RPBE//rev-vdW-DF2 run on the reaction SiH* → H* + Si* on Mo(110) precovered with 7.1 SiCl per nm², 1.12 nm² cell (remark: the barrier may be far too high, as the top wasn't joined to the reactant; no saddle, as the path falls straight to the products) finished: ΔE_max of the proposed path vs. adsorbed reactant = 1.85 eV, E_max(proposed path) − E(separately adsorbed products) = 1.07 eV
optB88-vdW//rev-vdW-DF2 run on HCl* dissociation to Cl* and H* on the Ru(0001) surface (remark: the same calculation in rev-vdW-DF2 missed its lab check; no saddle was found on the path) finished: ΔE_max of the proposed path vs. adsorbed reactant = 0.12 eV, peak energy of the proposed reaction pathway with respect to the gaseous reactant = -0.25 eV